{"compound": "TlGa₂AlAs₄", "space_group": "I4̄2m", "method": "BEEF-vdW", "average volume per atom [Å³/atom]": 26}
{"compound": "ZnHg3S4", "space_group": "Amm2", "method": "DFT (r2SCAN)", "formation enthalpy [eV per atom]": -0.4}
{"compound": "ScPdCuGe₂", "space_group": "I4̄m2", "system": "(001)-plane biaxial strain: -3.6%", "method": "SevenNet-l3i5 (machine-learned potential)", "average volume per atom [Å³/atom]": 16}
{"compound": "RbBa2TaO5", "space_group": "Immm", "method": "DFT (r2SCAN)", "calculated minimum direct band gap [eV]": 3.802}
{"compound": "AgSr₂Br₅", "space_group": "C2/c", "method": "DFT (PBEsol)", "bulk modulus B0 [GPa]": 33}
{"compound": "Zr₂PdAg₃In₂", "space_group": "P4̄m2", "method": "DFT (PBEsol)", "electronic density of states near the Fermi level (within about 0.2 eV) [states/eV per atom]": 0.270, "Hill-averaged shear modulus GH [GPa]": 31.97, "aggregate Young's modulus Y (VRH) [GPa]": 88.61, "c11 [GPa]": 206.9, "c12 [GPa]": 55.94, "c13 [GPa]": 124.4}
{"compound": "RbKMg2Sb2", "space_group": "P4mm", "method": "vdW-DF-cx", "average electron effective mass [m0]": 0.14}
{"compound": "rock salt TlCl", "method": "PBE0", "calculated minimum direct band gap [eV]": 3.648, "measured": "TlCl (Pm-3m): smallest direct gap = 3.42 eV"}
{"compound": "LaCu₂SiAs", "space_group": "I4mm", "method": "BLYP", "average volume per atom [Å³/atom]": 19}
{"compound": "CdAu2Al", "space_group": "P4/mmm", "method": "DFT (PBEsol)", "bulk modulus B0 [GPa]": 124}
{"compound": "delafossite AgAlO₂", "space_group": "R3̄m", "method": "AFQMC", "cohesive energy per atom [eV per atom]": 5.181}
{"compound": "Mg₂AlSn", "space_group": "I4/mmm", "method": "hybrid DFT (HSE06)", "c13 [GPa]": 38.46, "c33 [GPa]": 94.57, "c44 [GPa]": 17.62, "polycrystalline Poisson's ratio ν (Hill average)": 0.327, "polycrystalline P-wave velocity [km/s]": 4.501, "aggregate shear-wave velocity VS [km/s]": 2.280}
{"compound": "Y₂Se₃", "space_group": "Fddd", "method": "DFT (PBEsol)", "formation enthalpy [eV per atom]": -1.9}
{"compound": "CaGa2O4", "space_group": "Fd-3m", "method": "DFT (LDA)", "bulk modulus B0 [GPa]": 172}
{"compound": "BeSnPAs", "space_group": "I2₁2₁2₁", "method": "PET-OMAD-S (machine-learned potential)", "formation enthalpy [eV per atom]": -0.2}
{"compound": "Sc₃In₂Al", "space_group": "P4/mmm", "method": "MACE-MPA-0 (machine-learned potential)", "average volume per atom [Å³/atom]": 22}
{"compound": "Be2HgZnSe4", "space_group": "P3m1", "method": "PBEsol+U", "calculated VBM–CBM gap [eV]": 0.5}
{"compound": "Hf₂PtH₂", "space_group": "I4/mmm", "method": "SevenNet-0 (machine-learned potential)", "average volume per atom [Å³/atom]": 13}
{"compound": "Ca₂NiPtGa", "space_group": "Imm2", "system": "3 GPa", "method": "hybrid DFT (HSE06)", "electronic density of states near the Fermi level (within about 0.2 eV) [states/eV per atom]": 0.359}
{"compound": "Zr₃CN", "space_group": "R3̄", "method": "DFT (r2SCAN)", "electronic density of states near the Fermi level (within about 0.2 eV) [states/eV per atom]": 0.703}
{"compound": "Al₄NAs₂P", "space_group": "R3m", "method": "MS-B86bl", "average volume per atom [Å³/atom]": 19}
{"compound": "TaRhAl", "space_group": "Imma", "method": "hybrid DFT (HSE06)", "electronic density of states near the Fermi level (within about 0.2 eV) [states/eV per atom]": 0.687}
{"compound": "K₄SiCN₄", "space_group": "C2/m", "method": "PET-OMat-S (machine-learned potential)", "bulk modulus B0 [GPa]": 26}
{"compound": "Rb₂Pt₃Se₄", "space_group": "Fmmm", "method": "RS-DDH", "calculated minimum direct band gap [eV]": 2.343}
{"compound": "Pt5InGa", "space_group": "P4/mmm", "method": "DFT (PBEsol)", "electronic density of states near the Fermi level (within about 0.2 eV) [states/eV per atom]": 0.709, "Hill-averaged shear modulus GH [GPa]": 64.08, "aggregate Young's modulus Y (VRH) [GPa]": 174.3, "c11 [GPa]": 274.4, "c12 [GPa]": 189.5, "c13 [GPa]": 175.7}
{"compound": "RaAlO₆I", "space_group": "P312", "method": "DFT (r2SCAN)", "calculated VBM–CBM gap [eV]": 3.4}
{"compound": "BeTe", "space_group": "P3̄m1", "method": "GFN1-xTB (tight binding)", "remark": "doubtful: it relaxed to a cell whose proportions differ from the given one's by over 8%", "frequency of the lowest Γ-point optical mode (negative values denote imaginary frequencies) [cm^-1]": 79.57}
{"compound": "C₂H₆Zn", "space_group": "P2₁/c", "system": "1 GPa", "method": "DSH", "calculated VBM–CBM gap [eV]": 7.0}
{"compound": "ordered Mg₀.₇₅Cd₀.₂₅Te", "space_group": "P4̄3m", "system": "uniaxially strained by -1% along [111]", "method": "WC", "strain energy [meV atom⁻¹]": 0.468, "uniaxial stress (tension positive) [GPa]": -0.440}
{"compound": "Hg2Te2Se3S", "space_group": "Cm", "system": "+1.5% biaxial strain in the (001) plane, other dimensions held", "method": "EV93", "calculated minimum direct band gap [eV]": 0.780}
{"compound": "RbBaAgVSe₄", "space_group": "I4̄", "method": "DFT (PBEsol)", "frequency of the lowest Γ-point optical mode (negative values denote imaginary frequencies) [cm^-1]": 25.33}
{"compound": "ordered Ga₀.₅Al₀.₅P", "space_group": "C2/m", "system": "0.5 GPa", "method": "DFT (PBEsol)", "remark": "doubtful", "direction-averaged optical dielectric constant": 12.04, "long-wavelength index of refraction (isotropic average)": 3.469}